compound  space group  system  theory  remark  result
rearranged form of bare monoclinic HfO2(001), then modified (O replaced by S: 0.9 per nm²)  -  recoil ejection of HfS from the surface, kick along the outward normal to the group HfS as a whole with ligands that it shared with its neighbours, which has 5 Hf-O and 2 S-Hf bonds to the surface and whose Hf lies 0.88 Å below the highest atom, 1.06 nm² cell at 0 K, one trajectory after a recoil of 21.61 eV, the departing fragment being the kicked atoms with any ligands that hung on them, less any that have broken away  r2SCAN molecular dynamics  -  normal kinetic energy of the departing fragment at 13.28 fs 19.38 eV; normal kinetic energy of the departing fragment at 24.08 fs 16.80 eV; normal kinetic energy of the departing fragment at 37.79 fs 13.94 eV; normal kinetic energy of the departing fragment at 52.39 fs 11.42 eV; normal kinetic energy of the departing fragment at 68.07 fs 8.81 eV; normal kinetic energy of the departing fragment at 88.67 fs 4.85 eV
HfC  Fm-3m  Ge on C's site  r2SCAN  not checked against measurements  Ge impurity formation energy, referenced to bulk Ge and diamond 3.54 eV
a shorted capacitor of polar (Pca21) Hf0.5Zr0.5O2 (001) between ZrN(001) electrodes  -  8 cation planes thick, ordered alloy, rock-salt ZrN strained to fit the film, abrupt single-domain model, polarization counted from cubic fluorite  RPBE on r2SCAN+rVV10 geometries  the same calculation in HSE06 missed its lab check  electron barrier height for polarization directed away from the interface 1.07 eV; n-type SBH (polarization into the interface) 1.04 eV; hole Schottky barrier height with polarization pointing away from the interface 3.08 eV; hole Schottky barrier height with polarization pointing toward the interface 3.11 eV
cleavage of Si2H6* into SiH3SiH2* + H* on a δ-Ni2Si(100) slab (cell axes b < a < c) terminated by Ni and pre-covered by 5.7 Cl per nm²  -  in-plane cell area 1.05 nm²  rev-vdW-DF2  this method missed its lab check on clean surfaces' barriers; the layer rearranges into a higher form than its reference, and a lower one may exist; it may split as it lands; the barrier may be too high, as the path starts above the reactants' lowest state; the saddle has no imaginary mode on a rigid slab  reaction barrier measured from the adsorbed reactant 0.44 eV
β-Si3N4(0001) substrate with reactive-site densities of 6.0 NH2/nm² and 6.0 NH/nm²  -  reaction N-SiH(NMe2)2* + NH2 → N-SiH(NH2)(NMe2)* + NMe2 (ligand's substitution by a radical; following N-H* + SiH(NMe2)3 → N-SiH(NMe2)2* + HNMe2; the grafted Si is bonded to one NH of the surface), A = 1.50 nm² per surface cell  rev-vdW-DF2//r2SCAN+rVV10  not checked against measurements; a barrierless path may exist  TS energy vs. separated reactants -0.26 eV; reverse reaction barrier relative to the adsorbed product state 0.76 eV
H2O2 + Al(OH)2(AsH2)(H2O) → H2O + Al(OH)2(OAsH2)(H2O) (in water)  -  1 mol dm⁻³ in pure water, undissociated forms, no explicit solvent  PBE0-D3(BJ)/SMD//B3LYP-D4  checked against only a few measurements  Gibbs free energy of reaction at 25 °C -373.9 kJ/mol
rutile (titania)  -  substitutional Rh impurity at the Ti site, charge 0, spin 1/2, about C2h symmetry, nucleus: Ti with 6 O at 1.92 to 1.99 Å, 3.58 Å from the atom with the most spin, mean of 4 alike  DD-PBE0 on HSE06 geometries  not checked against measurements  nuclear quadrupole coupling constant C_Q of ⁴⁷Ti -17.1 MHz
amorphous InZnO_x (In/Zn = 1/3)  -  Zn atom (neighbours O at 1.87, 1.92, 2.03 and 2.48 Å; nearest metal In at 2.77 Å; 2.54 Å from the defect) at an O vacancy (charge +2; the missing O was bonded to 4 Zn; nearest metals Zn at 2.2 Å, Zn at 2.4 Å, Zn at 2.5 Å, Zn at 2.8 Å and Zn at 3.5 Å)  r2SCAN ΔSCF  not checked against measurements; a learned potential made the glass; without the cell's charged background, about 0.2 eV higher per unit of positive charge  Zn 2p core-level binding energy shift relative to the Zn average in the defect-free film 0.79 eV
interstitial hydrogen near the SiO2/Si(111) heterointerface  -  depth of 5.2 Å in amorphous SiO2 from interface 1, 1 H neighbor(s) in charge state +1, 1 H neighbor(s) in charge state -1  HSE06  one site in one model; its rebonding leaves an atom further out short of a bond; the defect moves or rebonds away from this site; this method missed its lab check  mass-weighted atomic displacement on charge capture or emission, ΔQ (+1/0) 2.2 amu^½ Å
diamond (carbon)  -  C–B complex (C_i–B_C), lowest-energy configuration for each charge state  DD-r2SCAN  the spin is unsure  relaxation volume for q = -1, E_F at the VBM 12.5 Å³; relaxation volume for q = -1, E_F at the CBM 11.6 Å³; minimum dE_f/dε over defect orientations for biaxial tensile strain in the (001) plane, q = -1, E_F at the VBM -839 meV/%; biaxial strain coefficient of the defect formation energy ((001) plane, tensile positive), highest value over all orientations, charge state -1, Fermi energy at the valence-band edge -283 meV/%; minimum ∂E_form/∂ε over orientations, uniaxial tension along [110] with lateral relaxation, charge state -1, Fermi level at E_v -429 meV/%; formation energy change per unit tensile strain under [110] uniaxial stress, highest value over orientations, q = -1, E_F at the valence band maximum -137 meV/%
a-InGaZnO4 with 6.9 surface OH sites per nm²  -  band of the torsion of OH bonded to Ga (one mode per cell) at the reacting site before the step O-GaMe2* + H2O → O-GaMe(OH)* + CH4 (earlier: GaMe3 binds at O-H and loses Me as CH4), in-plane cell area of 1.2 nm²  PBEsol  not checked against measurements; one small patch, and a learned potential made the glass; noisy force constants  IR intensity per cell from the dynamic dipole normal to the surface 2.9 km/mol
gaseous TaClBr2  -  name: dibromochlorotantalum  binary-encounter-Bethe (BEB) theory on G0W0 levels//ωB97X-D3(BJ)  not checked against measurements; a ground state's spin is unsure  8 eV total electron ionisation (EI) cross-section 0.0619 Å²; 10 eV total electron ionisation (EI) cross-section 0.428 Å²; 12 eV total electron ionisation (EI) cross-section 1.14 Å²; 15 eV total electron ionisation (EI) cross-section 4.01 Å²; 20 eV total electron ionisation (EI) cross-section 8.42 Å²; 30 eV total electron ionisation (EI) cross-section 13.5 Å²
fcc Ir symmetric tilt Σ5 (310)/[001] GB with Cr solute  -  Ir substitutional site, 0.6 Å off the boundary plane, 1 solute/0.94 nm²  r2SCAN  this method missed its lab check  impurity segregation energy with respect to the substitutional position in bulk Ir (negative = attractive) 0.57 eV
the reaction Rh(hfac)(CO)2* → Rh(hfac)(CO)* + CO* on Rh(111) precovered with 0.6 hfac per nm²  -  1.57 nm² cell, hfac: hexafluoroacetylacetonate  rev-vdW-DF2  -  Rh-C bond length in the transition state (breaking bond) 2.83 Å; transition-state imaginary-mode wavenumber with immobile slab atoms, sign dropped 161 cm^-1; net Bader charge on the adsorbate in the activated complex -0.69 e; zero-point vibrational energy correction to the forward reaction barrier -0.01 eV
titanium monocarbide  Fm-3m, no. 225  S at an interstitial site, another low-energy configuration, substitutional S on the C sublattice with the ejected C left off-lattice, S with 6 Ti and 3 C neighbors and 0.03 Å from the closest C site of the perfect crystal  PBEsol on rescaled r2SCAN geometries  not checked against measurements; the lowest interstitial has a host atom off its site, which may take a high barrier to reach  ΔE vs. r2SCAN ground-state site (S coordinated by 6 Ti, off-site host C), excl. ZPE 0.25 eV
gaseous Mo(CO)5(thf)  -  name: pentacarbonyl(tetrahydrofuran)molybdenum  PBE0-D3(BJ)//ωB97X-D3(BJ)  not checked against measurements  ionisation energy (vertical) 7.54 eV; AIE 7.27 eV; EA (vertical) 0.48 eV; adiabatic electron affinity (anion is a weakly bound complex of fragments) 1.20 eV; vertical detachment energy of the anion (weakly bound fragments) 2.33 eV